First-principles data

The Sb_Te defect (site 3 of 3) in Mg₂Zn₂SeTe₃ in #6 (+2% biaxial strain in the (001) plane ({0001} of the parent hexagonal lattice), 1 in 12 substituted) was studied in LDA (remark: doubtful: it includes the strain energy of another functional's geometry), where its ΔE_sub equals 2.1 eV. The Sn_Ga defect in GaAl₄N₅ in #160 (1/4 substitution) was studied in PET-OMat-S (machine-learned potential), where its ΔE_sub equals 2.1 eV. Within PET-OMat-S (machine-learned potential), the P_Si defect (site 3 of 5) in Si₅C₄Ge in #8 (1/15 substitution) is found to have a ΔE_sub of 1.5 eV. The Y_Sr defect in SrAl₄ in #139 (1/5 substitution) was studied in optB88-vdW (remark: doubtful: it includes the strain energy of another functional's geometry), where its ΔE_sub equals 0.4 eV. Within PBE, the Co_Mn defect in KMn₂As₂ in #139 (1/10 substitution) is found to have a ΔE_sub of 0.1 eV. Within PBE+D3(BJ), the Cd_Li defect in LiAuS in #70 (1/8 substitution) (remark: doubtful: it includes the strain energy of another functional's geometry) is found to have a ΔE_sub of 2.8 eV. The Si_Al defect in AlBN₂ in #115 (1/8 substitution) was studied in LAK (remark: doubtful: it includes the strain energy of another functional's geometry), where its ΔE_sub equals 2.8 eV. Within PET-OMat-S+D3(BJ) (machine-learned potential), Li substituting for C in C in Fd-3m (1 in 54) is found to have a ΔE_sub of 7.1 eV. Within PET-OMat-S (machine-learned potential), the B_C defect in HfTiCSi in #26 (1/8 substitution) is found to have a ΔE_sub of -1.3 eV. The Ti_Na defect in CuAu-type NaBi (1/16 substitution) was studied in r2SCAN, where its ΔE_sub equals 0.7 eV. Within WC, the Ag_Sr defect in cubic strontium difluoride (1/8 substitution) (remark: doubtful: it includes the strain energy of another functional's geometry) is found to have a ΔE_sub of 9.4 eV. The Br_Te defect in a sheet of Sb₂Se₂Te (1/7 substitution) was studied in PET-OMat-S (machine-learned potential), where its ΔE_sub equals -0.9 eV. The Sb_Ge defect in GeSi₄C in #156 (1/4 substitution) was studied in LAK (remark: doubtful: it includes the strain energy of another functional's geometry), where its ΔE_sub equals 0.8 eV. The P_Si defect (site 6 of 7) in Ge₅Si₇ in #156 (1/21 substitution) was studied in PBE, where its ΔE_sub equals 0.5 eV. Within r2SCAN, the Pb_Al defect in WOs₂Al in #225 (1/8 substitution) (remark: doubtful: it includes the strain energy of another functional's geometry) is found to have a ΔE_sub of 4.9 eV. Within PBE+D3(BJ), the Bi_Se defect (site 2 of 2) in γ-gallium monoselenide (1/14 substitution) is found to have a ΔE_sub of 2.0 eV. The N_O defect (4-fold site) in lanthanum sesquioxide in #12 ((101̄0)-oriented, in-plane biaxial strain of -2.4%, 1 of 24 sites doped) was studied in MACE-MPA-0 (machine-learned potential), where its ΔE_sub equals 4.8 eV. Within PBEsol, the B_C defect (site 1 of 2) in carborundum in #36 ((112̄0)-oriented, in-plane biaxial strain of +2%, 1 of 16 sites doped) is found to have a ΔE_sub of 1.9 eV. The Nb_Ti defect (site 2 of 2) in HfTi₃O₈ in #71 (1/9 substitution) was studied in PET-OMat-S (machine-learned potential), where its ΔE_sub equals 1.3 eV. The W_Ta defect in TaNbO₅ in #6 (at a (001) biaxial strain of +2.4% (ordered structure's axes), site fraction 1/4) was studied in PBEsol (remark: doubtful), where its ΔE_sub equals 2.9 eV. The B_N defect (next to 2 Hf and 4 Zr) in Hf₃ZrN₄ in #123 (1/16 substitution) was studied in r2SCAN (remark: doubtful), where its ΔE_sub equals 2.2 eV. Within AM05, the Cd_In defect in Sc₂InN₃ in #164 (1/8 substitution) (remark: doubtful: it includes the strain energy of another functional's geometry) is found to have a ΔE_sub of 1.6 eV. The Mo_Hf defect in HfZrCN in #156 (1/9 substitution) was studied in PBE (remark: doubtful: it includes the strain energy of another functional's geometry), where its ΔE_sub equals 2.0 eV. Within PBEsol, the Cs_K defect in K₂NaCl₃ in #164 (1/8 substitution) is found to have a ΔE_sub of 0.2 eV. The As_Te defect (site 4 of 4) in Mo₄SSe₃Te₄ in #156 (1/12 substitution) was studied in LDA (remark: doubtful: it includes the strain energy of another functional's geometry), where its ΔE_sub equals 0.4 eV. Within r2SCAN, Zn substituting for Ni in C15 LaNi2 in Fd-3m (1 in 16) (remark: doubtful) is found to have a ΔE_sub of 0.2 eV. Within r2SCAN, the As_Ge defect in Si₄GeC₃ in #215 (1/4 substitution) is found to have a ΔE_sub of -1.4 eV. Within PBEsol, the F_O defect (site 1 of 2) in HfZrGe₂O₈ in #82 (1/16 substitution) (remark: doubtful) is found to have a ΔE_sub of 1.3 eV. The Mo_Ta defect in TaNbC in #156 (1/9 substitution) was studied in SevenNet-l3i5 (machine-learned potential), where its ΔE_sub equals 0.8 eV. Within r2SCAN, Fe substituting for Pd in PdCd3 in Pm-3m (1 in 8) is found to have a ΔE_sub of 2.0 eV. The Ta_Sc defect in ScCuSi in #157 (1/9 substitution) was studied in r2SCAN+D3(BJ)-ATM (remark: doubtful: it includes the strain energy of another functional's geometry), where its ΔE_sub equals 1.4 eV. The B_C defect in columbium carbide in #139 ((001)-oriented, in-plane biaxial strain of +1.6%, 1 of 16 sites doped) was studied in PET-OMAD-S (machine-learned potential), where its ΔE_sub equals 0.0 eV.